Task: estimate the r2SCAN-L result for rhombohedral InGa2BAs4 (R3m, #160) (remark: doubtful: it includes the strain energy of another functional's geometry).
Answer: E_form -0.1 eV per atom

Task: estimate the r2SCAN result for orthorhombic In2Ga3P4As (Imm2, #44).
Answer: E_form -0.4 eV per atom

Q: What does LDA give for monoclinic MgAg2Al2 (C2/m, #12) (remark: doubtful: it includes the strain energy of another functional's geometry)?
A: The E_form is -0.1 eV per atom.

Task: estimate the PBEsol result for tetragonal RbKCdTe2 (I-4m2, #119).
Answer: E_form -0.6 eV per atom

Task: estimate the MACE-MPA-0 (machine-learned potential) result for hexagonal NaICl2 (P6_3/mmc, #194).
Answer: E_form -1.1 eV per atom

Q: What does HSE06 give for Ti3Mo3RhCu (R3)?
A: The E_form is -0.2 eV per atom.

Task: estimate the PBEsol result for tetragonal LiSrSb (P4/nmm, #129).
Answer: E_form -1.0 eV per atom

Task: estimate the HSE06 result for monoclinic BaSr5S2Se4 (C2/m, #12).
Answer: E_form -2.3 eV per atom

Task: estimate the HSE06+D3(BJ) result for Nb3Sn2S5Se5 (P3m1).
Answer: E_form -0.8 eV per atom

Task: estimate the r2SCAN result for trigonal Ta2Te3Se (P-3m1, #164) (remark: doubtful: it includes the strain energy of another functional's geometry).
Answer: E_form -0.5 eV per atom

Q: What does HSE06 give for SrCa2Al (P4mm)?
A: The E_form is -0.1 eV per atom.

Task: estimate the PBEsol+D3(BJ) result for trigonal Zn3S2Te (P3m1, #156).
Answer: E_form -0.5 eV per atom

Q: What does HSE06 give for monoclinic In2AlGaP2Sb2 (Pm, #6)?
A: The E_form is -0.3 eV per atom.

Task: estimate the r2SCAN result for NbW (Pmm2).
Answer: E_form 0.1 eV per atom

Task: estimate the LAK result for triclinic LiAgIn2SeS3 (P1, #1) (remark: doubtful: it includes the strain energy of another functional's geometry).
Answer: E_form -0.9 eV per atom

Q: What does PBEsol give for tetragonal TaZnAl2 (P4/mmm, #123)?
A: The E_form is -0.2 eV per atom.

Task: estimate the r2SCAN result for trigonal TiRhZn (P-3m1, #164).
Answer: E_form -0.6 eV per atom

Task: estimate the r2SCAN+SOC result for monoclinic Au2Ag2In (C2/m, #12).
Answer: E_form -0.1 eV per atom

Task: estimate the PET-OMAD-S (machine-learned potential) result for LaRu2Ga2C (P4/mmm).
Answer: E_form -0.4 eV per atom

Task: estimate the PBEsol result for rhombohedral Sc2ZnTiO6 (R-3, #148).
Answer: E_form -3.0 eV per atom

Q: What does LDA give for MgTiRhTl (F-43m)?
A: The E_form is -0.2 eV per atom.

Q: What does LDA give for orthorhombic Cs2Sn2Cl5I (Amm2, #38)?
A: The E_form is -1.5 eV per atom.

Q: What does TPSS give for Cd2HgBe2Te5 (R3m) (remark: doubtful: it includes the strain energy of another functional's geometry)?
A: The E_form is -0.2 eV per atom.

Task: estimate the optB88-vdW result for monoclinic MoTiSiGe3 (C2, #5).
Answer: E_form -0.1 eV per atom

Task: estimate the r2SCAN result for tetragonal Ag3IrAu2 (P4/mmm, #123).
Answer: E_form 0.2 eV per atom

Q: What does optB86b-vdW give for monoclinic TaW2Mo (Pm, #6)?
A: The E_form is -0.1 eV per atom.

Task: estimate the r2SCAN result for rhombohedral Cu4SnSb10 (R3m, #160).
Answer: E_form 0.2 eV per atom

Q: What does HSE06 give for trigonal Sn6S5Se (P-3m1, #164)?
A: The E_form is -0.4 eV per atom.

Q: What does PBEsol give for orthorhombic Hf3InN (Cmcm, #63)?
A: The E_form is -0.9 eV per atom.

Task: estimate the vdW-DF2 result for orthorhombic ZnGa3Si4 (Imm2, #44) (remark: doubtful: it includes the strain energy of another functional's geometry).
Answer: E_form 0.6 eV per atom

Task: estimate the SCAN+rVV10 result for trigonal Au2AgSn2 (P3m1, #156) (remark: doubtful: it includes the strain energy of another functional's geometry).
Answer: E_form -0.1 eV per atom

Q: What does rVV10 give for tetragonal PdNi4AlP (P4/mmm, #123)?
A: The E_form is -0.5 eV per atom.